Calculated properties

formula & case & functional & remark & ΔG(separated reactants → reactant complex) at 25 °C [kJ/mol] & ΔG(separated reactants → intermediate adduct) at 25 °C [kJ/mol] & G(TS2) − G(separated reactants) for Si–F bond breaking with H transfer at 25 °C [kJ/mol] & Gibbs free energy of the product complex relative to the separated reactants at 25 °C [kJ/mol] \\
\hline
the aqueous cleavage of the Si-F bond of Si(SiH3)3-F (a cluster model of silicon after a halogen's etch) by H3PO4 & 3 further explicit waters, etchant at 1 mol/L, associative path & LC-ωPBE-D3(BJ)/SMD//B3LYP-D4 & this method missed its lab check & 20.8 & 44.2 & 57.4 & 14.1 \\